Lu$_{3}$SeP$_{2}$ (Immm, #71) by PBEsol => ΔE$_{f}$ -1.71 eV atom⁻¹
Au$_{2}$Cd$_{3}$ (R$\bar{3}$m, #166) by HSE06 => ΔE$_{f}$ -0.09 eV atom⁻¹
Hg$_{6}$S$_{5}$Se (R3m, #160) by LDA (remark: doubtful: it includes the strain energy of another functional's geometry) => ΔE$_{f}$ -0.22 eV atom⁻¹
Al$_{4}$AsO$_{3}$ (I4/mmm, #139) by HSE06 => ΔE$_{f}$ -0.87 eV atom⁻¹
Pd$_{2}$Ag$_{3}$ (C2/m, #12) by PBEsol => ΔE$_{f}$ -0.05 eV atom⁻¹
Ba$_{2}$Rh$_{4}$Ga$_{2}$AsP (Amm2, #38) by HSE06 => ΔE$_{f}$ -1.00 eV atom⁻¹
CaTiNbIr$_{2}$ (I$\bar{4}$m2, #119) by PET-OMat-S (machine-learned potential) => ΔE$_{f}$ -0.59 eV atom⁻¹
Pb$_{5}$Si$_{3}$ (Pm, #6) by r²SCAN => ΔE$_{f}$ 0.40 eV atom⁻¹